NiCr2S4 (Fd-3m), neutral Ni interstitial, 28-atom cell, from the pure elements by SevenNet-0 (machine-learned potential) -> formation energy 0.28 eV
C$_{2}$InSZr$_{4}$ (P$\bar{6}$m2, No. 187) by r2SCAN+D3(BJ) -> volume 16.7 Å3/atom
PtSnTe (Pca2$_{1}$, No. 29) by PBEsol -> theoretical E$_{gap}$ 0.00 eV
GeO$_{8}$SrV$_{2}$ (100) surface (C2/m, No. 12), 12.6 Å film by MGGAC -> EA 5.33 eV
AlHfNTi$_{2}$ (Cmcm, No. 63), neutral Ti vacancy defect, 30-atom cell by r²SCAN -> N(E) within ~0.4 eV of E$_{F}$ 0.567 states/eV per atom
As$_{2}$BiLa$_{4}$Se (P2/m, No. 10), neutral As on the Se site, 32-atom cell, from the pure elements by r2SCAN+D3(BJ) -> formation energy 1.06 eV
CaCoF4 (I41/a), (001) surface, 8.2 Å film by HSE06 -> theoretical E$_{gap}$ 5.28 eV
Co$_{5}$Ga$_{4}$Ge (P4/mmm, No. 123) by HSE06 (remark: doubtful: it includes the strain energy of another functional's geometry) -> E$_{form}$ -0.11 eV/atom
InNScZr$_{2}$ (P4/mmm, No. 123), neutral O in an interstitial position, 30-atom cell by PBEsol -> N(E) within ~0.4 eV of E$_{F}$ 0.591 states/eV per atom
Ag$_{3}$NaTe$_{4}$Ti (P$\bar{4}$3m, No. 215), Ag-site Mg, 1 in 12 by MS1 -> total magnetic moment per cell 1 μ_B, maximum site-projected spin moment 0.555 μ_B
Nb$_{4}$W$_{3}$ (0001) surface (R$\bar{3}$m, No. 166), 6.5 Å film by WC -> N(E) within ~0.2 eV of E$_{F}$ 1.524 states/eV per atom
GaInSb$_{2}$ (Pm, No. 6), Sb-site Ge (site 5 of 6), 1 in 12 by r²SCAN -> theoretical gap between the highest occupied and lowest unoccupied levels 0.000 eV
S$_{9}$Sc$_{4}$Te$_{3}$ (Cm, No. 8) by PET-OMAD-S (machine-learned potential) (remark: doubtful: it includes the strain energy of another functional's geometry) -> enthalpy of mixing ΔH$_{mix}$ from the Cmcm end members ScTe$_{3}$ and ScS$_{3}$ -44.97 meV per atom
GaNO$_{2}$Zn$_{2}$ (Cmc2$_{1}$, No. 36), Ga-site Cd, 1 in 6 by r2SCAN+rVV10 -> substitutional energy 3.99 eV
CuInPt$_{6}$ (P4/mmm, No. 123) by optB88-vdW (remark: doubtful: the average over energy may be far from the value at the Fermi level itself, and can even change the other way) -> N(E) within ~0.4 eV of E$_{F}$ 0.835 states/eV per atom
AuLaSTe (R$\bar{3}$m, No. 166), sheet, 1 layer by HSE12s (remark: doubtful) -> EA 4.77 eV